[r2SCAN+rVV10 with HSE06 band edges] I41md NbAs(001) on I-42m Cu2CdGeTe4(001) (remark: this method failed a lab check: a barrier's change between two metals on one substrate): electron barrier = 0.247 eV, hole barrier = 0.278 eV
[r2SCAN+rVV10 with HSE06 band edges] P4/mmm FePd (101)/P-3m1 MgAl2C2 (0001) interface (remark: this method failed a lab check: a barrier's change between two metals on one substrate): electron barrier = 1.51 eV, hole barrier = 1.02 eV
[r2SCAN+rVV10 with HSE06 band edges] In (101) in contact with ZrSiO4 (101): electron barrier = 2.28 eV
[r2SCAN+rVV10 with HSE06 band edges] Mo (110) in contact with La2SiO5 (−101): electron barrier = 2.17 eV